DFT results

gaseous La(iPrCp)3, name: tris(isopropylcyclopentadienyl)lanthanum by ωB97M-V//ωB97X-D3(BJ) (remark: not checked against measurements) -> first adiabatic ionization energy (cation relaxes to a rearranged structure) 7.01 eV, adiabatic electron affinity including structural rearrangement of the anion 0.25 eV, vertical detachment energy (VDE) of the structurally rearranged anion 0.31 eV
gaseous GeH3(SiMe3), name: (trimethylsilyl)germane by CCSD(T)//ωB97X-D3(BJ) (remark: not checked against measurements) -> adiabatic ionization energy (AIE) 8.57 eV
gaseous CoH2, name: cobalt dihydride by ωB97M-V//ωB97X-D3(BJ) (remark: not checked against measurements) -> first adiabatic ionization energy (cation relaxes to a rearranged structure) 7.32 eV, vertical EA 1.44 eV, EA_ad 1.46 eV, vertical detachment energy of the anion 1.45 eV
gaseous TeCl(NEtMe), name: chloro(ethylmethylamido)tellurium by PBE0-D3(BJ)//ωB97X-D3(BJ) (remark: not checked against measurements; the ion is at best metastable) -> adiabatic ionization energy (AIE) 7.59 eV
gaseous Ta(CF3)Cl3, name: trichloro(trifluoromethyl)tantalum by ωB97M-V//ωB97X-D3(BJ) (remark: not checked against measurements) -> first adiabatic ionization energy (cation relaxes to a rearranged structure) 6.78 eV
gaseous Se(NH2)(OiPr), name: amido(isopropoxo)selenium by B2GP-PLYP-D3(BJ)//ωB97X-D3(BJ) (remark: not checked against measurements; the ion is at best metastable) -> adiabatic ionization energy (AIE) 7.89 eV
gaseous YF3, name: yttrium trifluoride by PBE0-D3(BJ)//ωB97X-D3(BJ) -> adiabatic ionization energy (AIE) 12.15 eV
gaseous GeHF3, name: trifluorogermane by B2GP-PLYP-D3(BJ)//ωB97X-D3(BJ) (remark: not checked against measurements) -> adiabatic ionization energy (AIE) 13.17 eV, EA_ad 0.55 eV, vertical detachment energy of the anion 2.91 eV
gaseous Zr(OH)2, name: dihydroxozirconium by r2SCAN-D4//ωB97X-D3(BJ) (remark: not checked against measurements; a ground state's spin is unsure) -> adiabatic ionization energy (AIE) 6.11 eV, vertical EA 0.36 eV, EA_ad 0.41 eV
gaseous GaCl3(PH3), name: trichloro(phosphine)gallium by PBE0-D3(BJ)//ωB97X-D3(BJ) (remark: not checked against measurements; DFT may falsely share the charge between the ion's pieces) -> first adiabatic ionization energy (cation fragmented but still loosely held together) 9.66 eV
gaseous SiCl2(acac), name: (acetylacetonato)dichlorosilicon by ωB97M-V//ωB97X-D3(BJ) (remark: not checked against measurements) -> adiabatic ionization energy (AIE) 6.00 eV
gaseous Ni(OH)(acac), name: (acetylacetonato)(hydroxo)nickel by ωB97M-V//ωB97X-D3(BJ) (remark: not checked against measurements; a ground state's spin is unsure; spin-contaminated) -> adiabatic ionization energy (AIE) 8.49 eV
gaseous Si(SiH3), name: (silyl)silicon by B2GP-PLYP-D3(BJ)//ωB97X-D3(BJ) -> adiabatic ionization energy (AIE) 7.60 eV
gaseous (CH3)3COCO by ωB97M-V//ωB97X-D3(BJ) (remark: not checked against measurements) -> first adiabatic ionization energy (cation fragmented but still loosely held together) 5.61 eV
gaseous ZrCl2Br, name: bromodichlorozirconium by B2GP-PLYP-D3(BJ)//ωB97X-D3(BJ) (remark: not checked against measurements) -> adiabatic ionization energy (AIE) 7.75 eV, vertical EA 1.29 eV
gaseous AsI3, name: arsenic triiodide by CCSD(T)//ωB97X-D3(BJ) (remark: not checked against measurements) -> adiabatic ionization energy (AIE) 8.90 eV, EA_ad 2.20 eV
gaseous ZrBr, name: zirconium monobromide by CCSD(T)//ωB97X-D3(BJ) (remark: not checked against measurements; a ground state's spin is unsure) -> adiabatic ionization energy (AIE) 6.45 eV, vertical EA 1.29 eV, EA_ad 1.35 eV
gaseous Te(NCO), name: (isocyanato)tellurium by ωB97M-V//ωB97X-D3(BJ) (remark: not checked against measurements) -> adiabatic ionization energy (AIE) 8.74 eV
gaseous CrO(OH), name: hydroxooxochromium by B2GP-PLYP-D3(BJ)//ωB97X-D3(BJ) (remark: not checked against measurements; spin-contaminated) -> adiabatic ionization energy (AIE) 8.60 eV, vertical EA 0.69 eV
gaseous AsCl(OtBu), name: (tert-butoxo)chloroarsenic by ωB97M-V//ωB97X-D3(BJ) (remark: not checked against measurements) -> adiabatic ionization energy (AIE) 7.41 eV
gaseous AlCl(dmae), name: chloro(2-dimethylaminoethoxo)aluminium by ωB97M-V//ωB97X-D3(BJ) (remark: not checked against measurements) -> adiabatic ionization energy (AIE) 5.45 eV
gaseous InF2(NHMe2), name: (dimethylamine)difluoroindium by ωB97M-V//ωB97X-D3(BJ) (remark: not checked against measurements) -> adiabatic ionization energy (AIE) 7.22 eV
gaseous WF5(SMe2), name: (dimethyl sulfide)pentafluorotungsten by ωB97M-V//ωB97X-D3(BJ) (remark: not checked against measurements) -> adiabatic ionization energy (AIE) 8.05 eV
gaseous RuO2H2, name: dihydridodioxoruthenium by ωB97M-V//ωB97X-D3(BJ) (remark: not checked against measurements) -> first adiabatic ionization energy (cation relaxes to a rearranged structure) 10.18 eV, EA_ad 2.17 eV
gaseous CuCl(PH3), name: chloro(phosphine)copper by r2SCAN-D4//ωB97X-D3(BJ) (remark: not checked against measurements; the double hybrid and the other functionals disagree) -> adiabatic ionization energy (AIE) 9.03 eV
gaseous CH3OCH2CH2 by ωB97M-V//ωB97X-D3(BJ) (remark: not checked against measurements) -> first adiabatic ionization energy (cation relaxes to a rearranged structure) 5.89 eV
gaseous BEt2, name: diethylboron by CCSD(T)//ωB97X-D3(BJ) -> adiabatic ionization energy (AIE) 5.93 eV
gaseous CHFI2, name: fluorodiiodomethane by ωB97M-V//ωB97X-D3(BJ) (remark: not checked against measurements) -> first adiabatic ionization energy (cation relaxes to a rearranged structure) 9.30 eV, vertical EA 0.30 eV, EA_ad 1.21 eV, vertical detachment energy of the anion 2.60 eV
gaseous CF3CN, name: trifluoroacetonitrile by r2SCAN-D4//ωB97X-D3(BJ) -> adiabatic ionization energy (AIE) 13.38 eV
gaseous C2H, name: ethynyl radical by ωB97M-V//ωB97X-D3(BJ) -> adiabatic ionization energy (AIE) 11.43 eV, EA_ad 3.15 eV
gaseous NbF5(OH2), name: aquapentafluoroniobium by B2GP-PLYP-D3(BJ)//ωB97X-D3(BJ) (remark: not checked against measurements) -> first adiabatic ionization energy (cation relaxes to a rearranged structure) 11.70 eV, vertical EA 0.60 eV, EA_ad 1.55 eV, vertical detachment energy of the anion 2.49 eV
gaseous GeFCl3, name: trichlorofluorogermane by r2SCAN-D4//ωB97X-D3(BJ) (remark: not checked against measurements) -> adiabatic ionization energy (AIE) 11.40 eV, vertical EA 0.59 eV, EA_ad 2.05 eV, vertical detachment energy of the anion 3.60 eV